Calculated properties

According to PBEsol ΔSCF on r²SCAN+rVV10 geometries, a surface Cu atom (bonded to 9 Cu, and to N of the adsorbate; 0.1 Å above the adsorbate-free surface's top heavy atom; one of 4 alike) beside the adsorbed product of the step N2H4 → NH2* + NH2* (N2H4 dissociates at its N-N bond) on clean Cu(111) (surface coverage 1.14 nm⁻²) (remark: the product may have lower forms) has a Cu 2p3/2 core-level binding energy relative to EF (calibrated against one experimental peak) of 932.53 eV and a Cu 2p3/2 BE shift from the substrate signal of -0.28 eV. According to PBEsol ΔSCF on r²SCAN+rVV10 geometries, a surface Cu atom (bonded to O, and to O of the adsorbate; 0.6 Å below the adsorbate-free surface's top heavy atom) beside reacted MeSO3H (split into CH3O3S (on Cu) and H (on O)) on clean Cu2O(111) slab (surface coverage 0.81 nm⁻²) (remark: its lab check passed, but had no case like this; another termination may be more stable; the surface is metastable, as it has a lower form; includes a rearrangement of the slab; its calibration, in a metal, may not carry over; other products may be lower; less sure for a transition metal in a compound) has a BE(Cu 2p3/2) relative to E_vac of the surface prior to adsorption (single-line experimental calibration) of 937.60 eV.